First-principles data

| compound | symmetry | functional | result |
|---|---|---|---|
| Hf2ZrSe6 | C2/m | r²SCAN+rVV10 | Bader volume averaged over Hf sites 13.0 Å3; Bader volume averaged over Zr sites 13.2 Å3; Bader volume averaged over Se sites 32.5 Å3 |
| Ta9VO25 | I-4 | r²SCAN + SOC | magnitude of the valence-band spin splitting 4 meV; conduction-electron spin splitting 11 meV; spin-splitting parameter α of the conduction band 0.11 eV Å |
| AlCuPdZr | P-6m2, No. 187 | r2SCAN | minimum Cu–Al interatomic distance 2.53 Å; minimum Pd–Al interatomic distance 2.58 Å; minimum Zr–Pd interatomic distance 2.74 Å; minimum Zr–Cu interatomic distance 2.79 Å |
| BGeNb4 | P4/mcc, No. 124 | r2SCAN | unscreened Drude plasma energy 3.51 eV; smallest principal Drude plasma energy ħω_p 3.15 eV; lowest-energy plasmon 20.60 eV; solar absorptance of an opaque sample 41 %; visible light transmittance of a 10 nm film 17 %; hyperbolic window width 0.00 eV |
| CeRb2Se4Tl | P2/m, No. 10 | r²SCAN+rVV10 | enthalpy of formation -1.34 eV per atom |
| Ca2Ge3Ir4Mg | P-4m2, No. 115 | r2SCAN | C_abs/V of a small sphere in water (400–700 nm) 17 μm²/μm³; C_abs/V of a small sphere in water (700–1350 nm) 5.0 μm²/μm³ |
| Ta4AlP | P4/mcc | r2SCAN | enthalpy of formation -0.49 eV per atom |
| CuRb2Se4Ta | Fddd, No. 70 | r²SCAN+rVV10 | magnitude of e²qQ/h at the Cu site 6.69 MHz; highest Cu NQR frequency 3.46 MHz; electric field gradient (EFG) Vzz at tantalum nuclei -9.02 ×10²¹ V/m²; η of the EFG at Ta 0.63; magnitude of e²qQ/h at the Ta site 691 MHz; highest Ta NQR frequency 142 MHz |